Calculated properties

Crystal  Case  Method  Remark  Si 2p3/2 binding energy (referenced to the vacuum level of the adsorbate-free surface, calibrated to one measured line) [eV]  Si 2p3/2 binding energy shift relative to the substrate peak [eV]
clean (100) surface of silicon with p(2×2) ordering of buckled dimers  surface Si atom (bonded to 3 Si, and to O of the adsorbate; 0.4 Å below the adsorbate-free surface's top heavy atom) beside reacted CF3COOH (split into C2F3O2 (on Si) and H (on Si)), surface coverage 0.85 nm⁻²  PBEsol ΔSCF on r2SCAN+rVV10 geometries  other products may be lower  104.87  0.53